{"formula": "monoclinic HfO2", "sg": "P21/c", "case": "C on O's site next to La on Hf's site, on the O site with 3 Hf neighbours at a mean 2.08 Å, net spin 0 μB at charge +3 and 1 μB at charge +2", "xc": "HSE06 hybrid DFT", "remark": "it has rearranged away from the named sites; the host also self-traps holes; such values missed their lab check", "emission width at 0 K (hole capture at charge +2) [eV]": 0.63}